Cd2SnO4 (C2/m), (100) surface, 10.0 Å film
functional: mBEEF
E_vac − E_CBM: 4.9 eV

Pb5 Se7 Sn2(001) slab (C2/m, no. 12), d_slab = 9.5 Å
functional: PBEsol
E_vac − E_CBM: 4.1 eV

S3 Sn1 Sr2(110) slab (C2/c, no. 15), d_slab = 10.8 Å
functional: HSE06
E_vac − E_CBM: 1.7 eV

Cd1 Pb1 Se4 Zn2(100) slab (I-4, no. 82), d_slab = 9.2 Å
functional: PBEsol
E_vac − E_CBM: 3.6 eV